First-principles data

We ran HSE06 on Cu7IrAl8O16 (C2/m, no. 12) (pair in the close arrangement) and found that its calculated widest gap in the density of states around E_F is 1.272 eV, its calculated energy separation between the highest filled and lowest empty states is 0.681 eV, its total spin moment per cell is 2 μB and its maximum local spin moment is 0.709 μB.

We ran M06-2X on a Sb atom occupying a Bi lattice site (Sb_Bi) (3-fold site) in CaBi2TiO6 (R3, no. 146) (1 of 6 replaced) and found that its calculated widest gap in the density of states around E_F is 6.972 eV and its calculated energy separation between the highest filled and lowest empty states is 6.972 eV.

We ran HSE12s on a S atom occupying a Se lattice site (S_Se) in FrLiHgSe2 (I-4m2, no. 119) (1 of 10 replaced) and found that its calculated widest gap in the density of states around E_F is 1.690 eV and its calculated energy separation between the highest filled and lowest empty states is 1.690 eV.

When a Ta atom occupying a Lu lattice site (Ta_Lu) in lutetium stannate (Lu2Sn2O7) (Fd-3m, no. 227) (1 of 8 replaced) is calculated with HSE06, the calculated widest gap in the density of states around E_F is 2.778 eV and the calculated energy separation between the highest filled and lowest empty states is 2.778 eV.

We ran HSE06 on neutral antisite P on the Sb sublattice (P_Sb) (site 4 of 7) in In4Ga4PSb7 (Pm, no. 6) (32-atom supercell) and found that its calculated widest gap in the density of states around E_F is 0.307 eV and its calculated energy separation between the highest filled and lowest empty states is 0.307 eV.

When a neutral Hg monovacancy (V_Hg) (next to 2 S and 2 Se) in Hg3SSeTe (Imm2, no. 44) (30-atom supercell) is calculated with HSE06, the calculated widest gap in the density of states around E_F is 0.251 eV and the calculated energy separation between the highest filled and lowest empty states is 0.000 eV.

We ran HSE06 on a neutral S monovacancy (V_S) (site 5 of 5) in Cd2Zn6S5Se3 (P3m1, no. 156) (48-atom supercell) and found that its calculated widest gap in the density of states around E_F is 1.903 eV and its calculated energy separation between the highest filled and lowest empty states is 1.903 eV.

When a Pt atom occupying a Mg lattice site (Pt_Mg) in chalcopyrite magnesium germanium phosphide (1 of 8 replaced) is calculated with PBEsol, the calculated widest gap in the density of states around E_F is 0.408 eV and the calculated energy separation between the highest filled and lowest empty states is 0.210 eV. Experiment gives undoped MgGeP2 (sphalerite, F-43m) a band gap of 2.0 eV.